Simulation summary

r²SCAN+rVV10 gives HgNiSe2 [P63/m, no. 176] a max. atomic moment of 0.47 μ_B, a magnetic polarization J of 0.00 T, a modulus of the electron spin polarization P(EF) of 0.00 % and a lowest energy among non-FM spin configurations, referenced to FM of -5 meV per magnetic atom.
r²SCAN+rVV10 predicts that CuPt3CrS5 [C2/m, no. 12] has a max. atomic moment of 2.79 μ_B, a magnetic polarization J of 0.00 T and a lowest energy among non-FM spin configurations, referenced to FM of -2 meV per magnetic atom.
DFT (r2SCAN) predicts that CaMnHf2Se6 [P-31m] has a max. atomic moment of 4.39 μ_B, a magnetic polarization J of 0.00 T and a lowest energy among non-FM spin configurations, referenced to FM of -4 meV per magnetic atom.
DFT (r2SCAN) predicts that TiMn2GaC2 [P63/mmc, no. 194] has a max. atomic moment of 2.25 μ_B, a magnetic polarization J of 0.00 T, a modulus of the electron spin polarization P(EF) of 0.00 % and a lowest energy among non-FM spin configurations, referenced to FM of -34 meV per magnetic atom.
DFT (r2SCAN) gives V2CrNi [Ama2, no. 40] a max. atomic moment of 1.88 μ_B, a magnetic polarization J of 0.17 T and a modulus of the electron spin polarization P(EF) of 3 %.
DFT (r2SCAN) gives Ba2V2Se5 [P-1, no. 2] (remark: the magnetic order is undecided) a max. atomic moment of 1.98 μ_B, a magnetic polarization J of 0.19 T and a lowest energy among non-FM spin configurations, referenced to FM of 1 meV per magnetic atom.
DFT (r2SCAN) predicts that LiSr3RuO6 [R-3c, no. 167] has a max. atomic moment of 1.57 μ_B, a magnetic polarization J of 0.00 T and a lowest energy among non-FM spin configurations, referenced to FM of -28 meV per magnetic atom.
DFT (r2SCAN) gives Mo9Mn3C4 [P63/mmc, no. 194] a max. atomic moment of 3.39 μ_B, a magnetic polarization J of 0.00 T, a modulus of the electron spin polarization P(EF) of 0.00 % and a lowest energy among non-FM spin configurations, referenced to FM of -233 meV per magnetic atom.
r²SCAN+rVV10 predicts that CoIr2S5 [C2/c, no. 15] has a max. atomic moment of 1.19 μ_B, a magnetic polarization J of 0.09 T, a modulus of the electron spin polarization P(EF) of 100 % and a lowest energy among non-FM spin configurations, referenced to FM of 8 meV per magnetic atom.
DFT (r2SCAN) predicts that Ba3Ir2O9 [R-3m] has a max. atomic moment of 0.92 μ_B, a magnetic polarization J of 0.00 T and a lowest energy among non-FM spin configurations, referenced to FM of -139 meV per magnetic atom.
DFT (r2SCAN) gives TcTe3O8 [Ia-3, no. 206] a max. atomic moment of 1.70 μ_B, a magnetic polarization J of 0.00 T and a lowest energy among non-FM spin configurations, referenced to FM of -24.7 meV per magnetic atom.
DFT (r2SCAN) gives Fe3CoRh4 [Im-3m, no. 229] a max. atomic moment of 3.43 μ_B, a magnetic polarization J of 1.79 T, a modulus of the electron spin polarization P(EF) of 73 % and a lowest energy among non-FM spin configurations, referenced to FM of 126 meV per magnetic atom.
DFT (r2SCAN) predicts that V2SnC MAX phase [P63/mmc, no. 194] (remark: the magnetic order is undecided) has a max. atomic moment of 0.31 μ_B, a magnetic polarization J of 0.00 T, a modulus of the electron spin polarization P(EF) of 0.00 % and a lowest energy among non-FM spin configurations, referenced to FM of -1 meV per magnetic atom.
r²SCAN+rVV10 gives LaCo2As3 [P-1] a max. atomic moment of 0.98 μ_B, a magnetic polarization J of 0.05 T and a modulus of the electron spin polarization P(EF) of 25 %.
DFT (r2SCAN) predicts that MgScHfTiO6 [R3] (remark: the magnetic order is undecided) has a max. atomic moment of 0.65 μ_B, a magnetic polarization J of 0.10 T and a lowest energy among non-FM spin configurations, referenced to FM of 1 meV per magnetic atom.
DFT (r2SCAN) predicts that Mn2Rh4SnGe [P4/mmm, no. 123] has a max. atomic moment of 4.01 μ_B, a magnetic polarization J of 1.01 T, a modulus of the electron spin polarization P(EF) of 71 % and a lowest energy among non-FM spin configurations, referenced to FM of 120 meV per magnetic atom.
r²SCAN+U predicts that Co2GaF7 [C2221, no. 20] has a max. atomic moment of 2.64 μ_B, a magnetic polarization J of 0.00 T and a lowest energy among non-FM spin configurations, referenced to FM of -9 meV per magnetic atom.
r²SCAN+rVV10 predicts that MgCrAs [P4/nmm, no. 129] has a max. atomic moment of 3.36 μ_B, a magnetic polarization J of 0.00 T, a modulus of the electron spin polarization P(EF) of 0.00 % and a lowest energy among non-FM spin configurations, referenced to FM of -429 meV per magnetic atom.
DFT (r2SCAN) predicts that CoV3W2Te12 [P3m1, no. 156] (remark: the magnetic order is undecided) has a max. atomic moment of 1.29 μ_B, a magnetic polarization J of 0.08 T, a modulus of the electron spin polarization P(EF) of 40 % and a lowest energy among non-FM spin configurations, referenced to FM of 0.0 meV per magnetic atom.
DFT (LDA) gives Co5Ni2In11 [P1, no. 1] (remark: the magnetic order is undecided) a max. atomic moment of 1.00 μ_B, a magnetic polarization J of 0.00 T, a modulus of the electron spin polarization P(EF) of 0.00 % and a lowest energy among non-FM spin configurations, referenced to FM of -1 meV per magnetic atom.
DFT (r2SCAN) predicts that HfMnZn2 [P3m1, no. 156] (remark: the magnetic order is undecided) has a max. atomic moment of 3.16 μ_B, a magnetic polarization J of 0.10 T, a modulus of the electron spin polarization P(EF) of 1 % and a lowest energy among non-FM spin configurations, referenced to FM of -71 meV per magnetic atom.
r²SCAN+U predicts that Zn4MnO5 [R3m, no. 160] has a max. atomic moment of 3.95 μ_B, a magnetic polarization J of 0.00 T and a lowest energy among non-FM spin configurations, referenced to FM of -134.5 meV per magnetic atom.
DFT (r2SCAN) predicts that Ti3Te2 [I4/mmm, no. 139] has a max. atomic moment of 0.97 μ_B, a magnetic polarization J of 0.00 T, a modulus of the electron spin polarization P(EF) of 0.00 % and a lowest energy among non-FM spin configurations, referenced to FM of -52.2 meV per magnetic atom.
DFT (r2SCAN) gives Nb2Mn3Al [P63/mmc, no. 194] a max. atomic moment of 2.83 μ_B, a magnetic polarization J of 0.00 T, a modulus of the electron spin polarization P(EF) of 0.00 % and a lowest energy among non-FM spin configurations, referenced to FM of -185 meV per magnetic atom.